crystal, case, theory, remark, stable charge state with the Fermi level at the VBM of monolayer MoS2 [e], equilibrium charge state (EF at the 1L-MoS2 CBM) [e]
V_S–H complex near the a-Al2O3/1L-MoS2 interface, "located in the single layer of MoS2, 1.5 Å off interface #1", TASK, one site in one model; shallow levels aren't counted; the passivant doesn't stay bonded at the defect; its depth differs with its charge, 1, -1
V_S–N complex near the a-SiO2/1L-MoS2 interface, "located in the single layer of MoS2, 1.5 Å off interface #1", HISS, one site in one model; shallow levels aren't counted, 0.00, -1